Simulation summary

Ta2V2N3 (space group Fmmm); r2SCAN; average bond length from Ta to its 4 closest atoms 2.111 Å